Simulation summary

Formula & Symmetry & Functional & Remark & Result \\
\hline
CrAl & Pm-3m & AM05 & not the ground state & net magnetic moment 1.33 μB per atom \\
Cd5S3Te2 & Imm2 & r²SCAN & without LO-TO splitting & highest zone-center phonon frequency 286 cm⁻¹ \\